First-principles data

We ran r2SCAN+rVV10 on Ag1 La1 Mg1 Te3 [P21/m] and found that its effective mass of electrons is 0.39 mₑ.
We ran r2SCAN meta-GGA on tantala [Cmcm] and found that its effective mass of electrons is 1.10 mₑ.
We ran r2SCAN meta-GGA on B1 N2 Na2 Rb1 [I4/mmm] and found that its effective mass of electrons is 0.41 mₑ.
When Ba4Ir3O10 [Cmce] is calculated with HSE06 hybrid DFT, the effective mass of electrons is 3.40 mₑ.
We ran r2SCAN meta-GGA on Zn4TeSe2S [I-42m] and found that its effective mass of electrons is 0.15 mₑ.
We ran r2SCAN+rVV10 on Ca4 Cl8 Hg1 [C2/m] and found that its effective mass of electrons is 1.40 mₑ.
When Cl8 Cs1 Ge2 Y1 [P-1] is calculated with r2SCAN+rVV10, the effective mass of electrons is 1.20 mₑ.
We ran r2SCAN meta-GGA on Ba1 O5 Tm2 Zn1 [Pnma] and found that its effective mass of electrons is 0.87 mₑ.